First-principles data

compound	system	method	¹⁴N NQCC [MHz]	spin density integrated over the atom's Voronoi cell [electrons]
c-BN	Mg_{B}-Si_{B} complex, charge +1, spin 1/2, about Cs symmetry, nucleus: N with 4 B at 1.56 to 1.57 Å, 2.32 Å from the atom with the most spin	r2SCAN on HSE06 geometries	0.48	0.061
AlN	B_{Al}-Y_{Al} complex, charge +1, spin 1/2, about Cs symmetry, nucleus: N with 3 Al at 1.91 to 1.94 Å and 1 Y at 2.96 Å, with the most spin	r2SCAN on HSE06 geometries	5.34	0.783